cubic InCuIrMg in F-43m by DFT (r2SCAN) → interband ε2 (3 eV) 13, interband ε2 (5 eV) 6.6
MoCr2Ge in P42/mmc by DFT (r2SCAN) → interband ε2 (3 eV) 21, interband ε2 (5 eV) 11
cubic AlPtPdMg in F-43m by DFT (r2SCAN) → interband ε2 (3 eV) 6.7, interband ε2 (5 eV) 5.3
SbSe2 in R-3m by r²SCAN+rVV10 → interband ε2 (3 eV) 15, interband ε2 (5 eV) 11
tetragonal Au₅Mg₄Ca in P4/mmm by DFT (r2SCAN) → interband ε2 (0.5 eV) 67, interband ε2 (0.75 eV) 53, interband ε2 (1 eV) 26, interband ε2 (1.25 eV) 24, interband ε2 (1.5 eV) 19, interband ε2 (2 eV) 14
tetragonal MoV₅Ge₂ in P-4m2 by DFT (r2SCAN) → interband ε2 (0.5 eV) 68, interband ε2 (0.75 eV) 56, interband ε2 (1 eV) 44, interband ε2 (1.25 eV) 48, interband ε2 (1.5 eV) 39, interband ε2 (2 eV) 33
orthorhombic Sn₃AgCa in Cmmm by DFT (r2SCAN) → interband ε2 (0.5 eV) 88, interband ε2 (0.75 eV) 49, interband ε2 (1 eV) 25, interband ε2 (1.25 eV) 22, interband ε2 (1.5 eV) 24, interband ε2 (2 eV) 19
tetragonal CuZr₄Hf in P4/mmm by DFT (r2SCAN) → interband ε2 (3 eV) 13, interband ε2 (5 eV) 8.3